Computed values

* Ti₄RuSe₈ (P3̄m1, trigonal): r2SCAN computed band gap E_g 0.0 eV
* BaTa₁₆Ru₉ (P4/nmm, tetragonal): r2SCAN computed band gap E_g 0.0 eV
* orthorhombic MoO₃: r2SCAN+rVV10 computed band gap E_g 3.1 eV; vs experiment: band gap 2.9 eV (direct)
* Rb3BaSrTaO6 (C2): HSE06 computed band gap E_g 4.4 eV